* low-density non-crystalline InGaZnO4 (mass density 5.24 g/cm³), O atom (bonded to 1 In and 2 Ga; 3.59 Å from the defect) at interstitial H (charge +1; as a hydroxyl; nearest metals Ga at 2.4 Å, Ga at 2.5 Å, Ga at 2.5 Å, Ga at 2.6 Å and Zn at 2.8 Å): HSE06 on r2SCAN geometries (remark: such values missed their lab check; a learned potential made the glass) ¹⁷O C_Q 4.32 MHz